Calculated properties

Task: estimate the r2SCAN result for a sheet of Sc2Se3 (two layers, parallel, Se over a deeper Se).
Answer: theoretical smallest direct gap 2.291 eV

Q: What does GW (G₀W₀@r2SCAN) give for an atomically thin sheet of calcium indium sulfide (Ca2In2S5) (bilayer, 180° twist, S on top of S)?
A: The theoretical smallest direct gap is 2.424 eV.

Q: What does rVV10 give for an atomically thin sheet of germanium phosphide (GeP) (2L, parallel, top-layer P over bottom-layer Ge)?
A: The theoretical smallest direct gap is 1.127 eV.

Q: What does HSE06+D3 give for an atomically thin sheet of magnesium gallium sulfide (Mg2Ga2S5)?
A: The theoretical smallest direct gap is 2.570 eV.

Task: estimate the r2SCAN+D3(BJ) result for an atomically thin sheet of tin mercury selenide (SnHgSe2) (parallel-stacked bilayer with Se in the hollow position) (remark: doubtful: the gap is so narrow that the bands may be crossed or inverted).
Answer: theoretical smallest direct gap 0.182 eV

Q: What does HSE12 give for an atomically thin sheet of GaTeSiAs?
A: The theoretical smallest direct gap is 2.203 eV.

Task: estimate the HSE06@PBE result for an atomically thin sheet of Ag2BrI (180°-twisted bilayer with I in the hollow position).
Answer: theoretical smallest direct gap 2.273 eV

Task: estimate the LDA (VWN) result for a sheet of GaAlSeS (two layers, turned 180°, Se over S).
Answer: theoretical smallest direct gap 1.839 eV

Q: What does HSEsol give for an atomically thin sheet of ZrSeHI?
A: The theoretical smallest direct gap is 2.609 eV.

Q: What does HISS give for an atomically thin sheet of PbZnSeTe (two monolayers stacked with a 180° twist, selenium above zinc)?
A: The theoretical smallest direct gap is 1.892 eV.

Q: What does HSE06 give for a sheet of SnZnS2?
A: The theoretical smallest direct gap is 1.877 eV.

Q: What does GW (G₀W₀@r2SCAN) give for an atomically thin sheet of CaMgSbI?
A: The theoretical smallest direct gap is 3.600 eV.

Q: What does HSE06 give for an atomically thin sheet of PbAt2 (bilayer, 180° twist, At above subsurface At)?
A: The theoretical smallest direct gap is 2.559 eV.

Task: estimate the r2SCAN result for a sheet of VSe2H (two layers, parallel, Se over Se).
Answer: theoretical smallest direct gap 1.953 eV

Q: What does HSE12 give for an atomically thin sheet of LaFI2?
A: The theoretical smallest direct gap is 4.154 eV.

Q: What does N12-SX give for an atomically thin sheet of boron monoselenide (BSe) (180°-twisted bilayer with Se in the hollow position)?
A: The theoretical smallest direct gap is 4.046 eV.

Task: estimate the HSE03 result for a sheet of NbS2H (two layers, parallel, S over H).
Answer: theoretical smallest direct gap 2.813 eV

Task: estimate the HISS result for a sheet of PbSnSe2.
Answer: theoretical smallest direct gap 1.598 eV

Q: What does LDA give for a sheet of GaSe (two layers, parallel, Se over Se)?
A: The theoretical smallest direct gap is 1.671 eV.

Q: What does HSE06+D3 give for an atomically thin sheet of silicon disulfide (SiS2) (bilayer, 180° twist, S above subsurface S)?
A: The theoretical smallest direct gap is 2.921 eV and the binding energy of the two layers is 0.232 J/m².

Task: estimate the sX-LDA result for an atomically thin sheet of lead bismuth sulfide (Pb2Bi2S5) (bilayer, 180° twist, S on top of S).
Answer: theoretical smallest direct gap 1.145 eV

Q: What does LDA (VWN) give for a sheet of Sb2S2Te (two layers, parallel, S over Sb)?
A: The theoretical smallest direct gap is 1.017 eV.

Task: estimate the HSE06+D3 result for an atomically thin sheet of MgSnSi2O6 (2L, parallel, top-layer Sn over bottom-layer Si).
Answer: theoretical smallest direct gap 3.768 eV and binding energy of the two layers 0.160 J/m²

Task: estimate the PBEsol result for an atomically thin sheet of HfSSe (2L, parallel, top-layer Se over bottom-layer Hf).
Answer: theoretical smallest direct gap 1.595 eV

Q: What does HSE12 give for a sheet of Po2Bi2S?
A: The theoretical smallest direct gap is 1.455 eV.

Task: estimate the r2SCAN result for an atomically thin sheet of SnAt2 (2L, parallel, top-layer At over bottom-layer Sn).
Answer: theoretical smallest direct gap 1.770 eV

Q: What does HSE03 give for an atomically thin sheet of Sb2SSe2 (2L, parallel, top-layer Se over bottom-layer S)?
A: The theoretical smallest direct gap is 0.622 eV.

Q: What does HSE06+D3 give for an atomically thin sheet of lutetium oxybromide (LuOBr) (bilayer, parallel stacking, Br over Br)?
A: The theoretical smallest direct gap is 5.210 eV and the binding energy of the two layers is 0.144 J/m².

Q: What does r2SCAN+rVV10 give for an atomically thin sheet of SrH2S2 (2L, parallel, top-layer H over bottom-layer S)?
A: The theoretical smallest direct gap is 4.358 eV.

Task: estimate the HSE06+D3(BJ) result for a sheet of ZnSnO3 (two layers, turned 180°, O over a deeper O).
Answer: theoretical smallest direct gap 0.279 eV

Q: What does HSE06@PBE give for an atomically thin sheet of cadmium(II) bromide (CdBr2) (bilayer, parallel stacking, Br over Br)?
A: The theoretical smallest direct gap is 4.239 eV.

Task: estimate the HSE06+D3 result for a sheet of SiP (two layers, turned 180°, P over Si).
Answer: theoretical smallest direct gap 2.751 eV and binding energy of the two layers 0.211 J/m²